Simulation summary

[transition-state theory on ωB97M-V//r2SCAN+rVV10] amorphous HfO₂ with 6.7 OH/nm², reaction O-Hf(C5H5)(NMe2)2* + H2O → O-Hf(C5H5)(NMe2)(OH)* + HNMe2 (co-reactant's ligand exchange; following O-H* + HfCp(NMe2)3 → O-Hf(C5H5)(NMe2)2* + HNMe2; the grafted Hf is bonded to one O and one OH of the surface), 1.19 nm² supercell (remark: r2SCAN+rVV10 missed its lab check on barriers; a higher saddle may lie on the way; one patch of a glass that a learned potential made; the barrier may be largely the molecule's release from another site): log10 of the gas-surface reaction rate in s⁻¹ per free site at a reactant gas pressure of 1 Torr and 200 °C = 2.6, log10 of the gas-surface reaction rate in s⁻¹ per free site at a reactant gas pressure of 1 Torr and 300 °C = 2.6, log10 of the gas-surface reaction rate in s⁻¹ per free site at a reactant gas pressure of 1 Torr and 400 °C = 2.6, log10 k_ads→TS (k in s⁻¹) at 100 °C = 1.9, log10 k_ads→TS (k in s⁻¹) at 200 °C = 4.1, log10 k_ads→TS (k in s⁻¹) at 300 °C = 5.6
[transition-state theory on HSE06-D3(BJ)//r2SCAN+rVV10] (2×1) Si(100) with Br on every dimer atom, one each, etch step (*Si)2(*SiBr)SiBr + H(g) → (*Si)(*SiBr)SiHBr + *Si• (H• breaking the Si-Si back bond), 1.18 nm² supercell (remark: this method missed its lab check on barriers; semilocal DFT tends to lower or remove radicals' barriers; the saddle may be that of another motion): log10 of the rate of passing over the activation barrier in s⁻¹ per available site, gas reactant at 1 Torr, 25 °C = 4.3, log10 of the rate of passing over the activation barrier in s⁻¹ per available site, gas reactant at 1 Torr, 250 °C = 4.7, log10 of the rate of passing over the activation barrier in s⁻¹ per available site, gas reactant at 1 Torr, 600 °C = 5.0